1. BaMgSiO4 in I-4: r²SCAN epitaxial strain on Ge(001) (best simple symmetry-preserving lattice match) 2.9 %
2. tetragonal Ba2SrAlO4F in P4/nmm: r²SCAN lattice mismatch strain on Si(001) (best symmetry-preserving match) 1.9 %, minimum matching area on Si(001) within 2% lattice mismatch 59 Å², epitaxial strain on Si(001) (best simple symmetry-preserving lattice match) 1.9 %, misfit strain for the best simple lattice match to Si(001) 1.9 %
3. tetragonal Mn2Ni3Ge in P4/mmm: r²SCAN maximum local magnetic moment 3.80 μ_B, magnetization 1.51 T, absolute spin polarisation at the Fermi level 24 %, E(lowest non-FM order) − E(FM) 8 meV per magnetic atom
4. tetragonal Be4Co3S7 in I-4m2: r²SCAN atomic volume 15.8 Å³ per atom
5. tetragonal SrZn(CO3)2 in P-4n2: r²SCAN density 3.39 g cm⁻³, cohesive energy 5.52 eV atom⁻¹
6. trigonal LaCo8Br in P-3: r²SCAN atomic volume 16.4 Å³ per atom
7. NaMgFeAs2 in P3m1: r²SCAN atomic volume 22.1 Å³ per atom
8. cubic K2MnCl6 in Fm-3m: r2SCAN+U E_form -1.62 eV atom⁻¹